Simulation summary

Task: estimate the PBEsol result for the BiPdHo(110) surface (F-43m) (4.7 Å film).
Answer: magnetization M 1.2 Bohr magnetons per atom

Task: estimate the r²SCAN result for the (11-20) surface of Mn2AuC (R-3m) (7.2 Å film).
Answer: magnetization M 1.6 Bohr magnetons per atom